Simulation summary

formula & symmetry & method & volumetric mass density [g/cm³] & energy above the lowest-energy combination of other phases [meV atom⁻¹] & energy of cohesion [eV per atom] & total density of states (TDOS) at E$_{F}$ [per eV per atom] \\
\hline
Cu$_{2}$NbO$_{3}$ & #2 & DFT (r2SCAN) & 5.63 & 47 & 5.56 & 0.07 \\